Calculated properties

film of Pt(100) (Fm3̄m) on SrO(100) (Fm3̄m) / r2SCAN+rVV10 / closest atomic contact across the interface 2.07 angstrom / interface dipole Δ 3.10 eV
film of Co₂FeAl(110) (Fm3̄m) on ZnS(110) (F4̄3m) / r2SCAN+rVV10 / closest atomic contact across the interface 2.43 angstrom / interface dipole Δ 0.132 eV